Calculated properties

Calculations on GaAl6BN8 (P-42m) with PET-OMAD-S (machine-learned potential) yield a lowest Γ-point phonon frequency excluding acoustic modes (imaginary reported as negative) of 188.7 1/cm.

With PET-MAD-S 1.6 (machine-learned potential), we obtain for Sb4GaVS10 (Cm) a lowest Γ-point phonon frequency excluding acoustic modes (imaginary reported as negative) of 28.15 1/cm.